Computed values

Calculations on a surface Ta atom (bonded to 5 N, and to O of the adsorbate; 0.6 Å below the adsorbate-free surface's top heavy atom; one of 2 alike) beside intact adsorbed CF3COOH on TaN(100) (cubic, clean, distorted) (surface concentration Γ = 0.65 nm⁻²) with PBEsol ΔSCF on r2SCAN+rVV10 geometries (remark: its lab check passed, but had no case like this; the thin slab distorts; the surface is metastable, as it has a lower form; the slab is probably too thin, so it may be 0.4 eV off) yield a core-level Ta 4f7/2 binding-energy shift (relative to the substrate's own line) of 0.04 eV.